Calculated properties

Compound	Space group	System	Theory	Remark	Result
interstitial H near the interface of HfO2/SiO2 on Si0.75Ge0.25(001) strained to Si	-	0.4 Å into the Si0.75Ge0.25 from interface 4, the lower (001) face of Si0.75Ge0.25 against SiO2, bonded to 2 Si at charge +1, bonded to 1 Si at charge -1, Fermi level at the VBM of Si0.75Ge0.25, against H2 molecules	HISS	one site in one model; not checked against measurements	defect formation energy in charge state +1 0.43 eV; defect formation energy in charge state 0 1.32 eV
tetragonal HfO₂:Ca,Mo (P42/nmc, 6.25% Ca and 6.25% Mo relative to all cations)	-	relaxed lattice parameters and positions (zero stress), one Hf₂₈Ca₂Mo₂O₆₄ SQS, no configurational averaging	r2SCAN+rVV10	the tetragonal cell is distorted, and is tetragonal only on average; the cell is held, and may deform if free	effective polar phonon frequency 247 cm^-1
one Mo atom on free-standing graphene with a trivacancy	-	-	rev-vdW-DF2 on r2SCAN+rVV10 geometries	the same calculation in r2SCAN+rVV10 missed its lab check	binding energy at the most stable site, relative to the free atom (positive = bound) 8.18 eV; energy of the most strongly bound site measured from the adatom state on the pristine sheet -7.83 eV
Cu	Fm-3m	cleavage on the (211) plane, cut between atomic planes 0.73 Å apart	r²SCAN	-	traction at a rigid opening displacement of 1.05 Å 17.7 GPa; traction at a rigid opening displacement of 1.4 Å 13.4 GPa; traction at a rigid opening displacement of 1.9 Å 8.18 GPa; traction at a rigid opening displacement of 2.6 Å 3.83 GPa; traction at a rigid opening displacement of 3.6 Å 0.97 GPa
amorphous Ga-Zn oxide (Ga:Zn = 2:1)	-	Ga atom (bonded to 4 O; 3.59 Å from the defect) at interstitial H (charge -1; as H on metal; nearest metals Ga at 1.6 Å, Zn at 1.8 Å, Ga at 2.9 Å, Ga at 3.2 Å and Zn at 3.2 Å)	r²SCAN	such values missed their lab check; a learned potential made the glass; usually not the lowest form at this charge; includes a lasting rearrangement of the glass	C_Q(⁷¹Ga) -12.9 MHz; η (EFG) 0.78
amorphous Al2O3 with 7.2 F per nm²	-	C atom (bonded to 2 H, O and C) of intact adsorbed EtOH, coverage 0.90 per nm²	HSE06 ΔSCF on r2SCAN+rVV10 geometries	not checked against measurements; one small patch, and a learned potential made the glass; the surface is metastable, as it has a lower form	core-level C 1s binding-energy shift (relative to C bonded to 2 H, O and C in gaseous EtOH) 1.25 eV
pristine (100) surface of TiN	-	reaction HfCl4 → HfCl3* + Cl* at a full inhibitor layer of butanal (bound by butanal → C4H7O* + ½ H2; 5.6 per nm²), supercell area of 1.78 nm²	optB88-vdW//r2SCAN+rVV10	not checked against measurements; other bonds change too	ΔE, separated reactants → adsorbed products -1.21 eV
protonolysis reaction CuCl(g) + H₂O₂(g) → Cu(OOH)(g) + HCl(g)	-	-	ωB97X-D3(BJ)	-	length of the reacting Cu–Cl bond in the first reactant 2.08 Å; Cu-Cl Mayer BO (reacting bond, reactant 1) 0.94; Hirshfeld atomic charge on copper in reactant 1 0.42 e; bond distance d(H–O) (reactant 2, reacting bond) 0.97 Å; Mayer bond index for the H-O bond that reacts in the second reactant 0.98
N₂ on Cl-precovered Rh(111) (7.0 Cl/nm²)	-	A = 1.01 nm²	RPBE//rev-vdW-DF2	the same calculation in rev-vdW-DF2 missed its lab check on clean surfaces	adsorption energy (negative values indicate binding) 0.04 eV
α-cristobalite SiO₂(101) slab bearing 4.9 single silanols (≡Si-OH) per square nanometer of surface	-	band of the Si-O stretch of OH bonded to Si (mixed with the bend of OH bonded to Si; motion of the slab's own bonds; the lower in wavenumber of 2 such; 2 modes per cell) at the reacting site before the step O-MoCl4* + H2O → O-MoCl3(OH)* + HCl (earlier: MoCl5 binds at O-H and loses Cl as HCl), simulation cell of 1.6 nm²	r2SCAN+rVV10	not checked against measurements	infrared band strength per cell for out-of-plane polarisation 30 km/mol
B–O bond scission by H₃PO₄(aq) in the B(OH)F-OSi(OH)₃ cluster model of borosilicate glass	-	1 M etchant, 3 more waters treated explicitly, associative channel	LC-ωPBE-D3(BJ)/SMD//B3LYP-D4	this method missed its lab check; in ωB97M-V/SMD it lies below a neighboring minimum, so is no barrier from that side	ΔG_TS1 vs. isolated reactants (B–O bond making plus 2 H transfers, T = 25 °C) 28.6 kJ/mol
SnCl(OH₂) + Cl⁺ dissociation channel of isolated SnCl₂(OH₂)⁺	-	-	ωB97M-V//ωB97X-D3(BJ)	not checked against measurements	dissociation energy at 0 K 8.03 eV
arsenopyrite-type CoSb₂	-	geometry optimized at the r²SCAN level, axis convention b < a < c	PBEsol + Boltzmann transport with a constant mean free path	the same calculation in r2SCAN missed its lab check; a component's sign depends on the scattering that is assumed	ordinary Hall coefficient R0 in the weak-field limit at 295 K, averaged over directions (negative for electron-like carriers) 12.3 ×10⁻¹⁰ m³/C
gaseous Ni(PF3)4	-	name: tetrakis(trifluorophosphine)nickel	ωB97M-V without VV10//ωB97X-D3(BJ)	not checked against measurements	α_iso (static, electronic) 18.1 Å^3
cubic AlSb	-	substitutional Ga impurity at the Al site (Ga_Al), neutral point defects, number density 1·10²⁰ cm⁻³	HSE06 (partly with r2SCAN force constants) + T-matrix and Boltzmann transport	the same calculation in r2SCAN missed its lab check	κL reduction at 300 K 28 %; additional thermal resistivity at 300 K 5.7 m K/kW
HfO₂ with the monoclinic P21/c crystal structure	-	lattice-matched to the polar phase's (011) plane under 0% biaxial strain, in its own preferred orientation by energy	r²SCAN	not checked against measurements	average clamped static dielectric constant 24.1; static permittivity normal to the film (at fixed strain, with its long axis at about 45° to the film's normal, its twofold axis in the film's plane and the normal within its acute angle) 19.1; one third of the trace of the optical dielectric tensor 4.55; minimum principal static dielectric constant (clamped, constant strain) 16.1; intermediate principal component of the static permittivity tensor (clamped) 25.6; highest principal static k value at fixed strain 30.6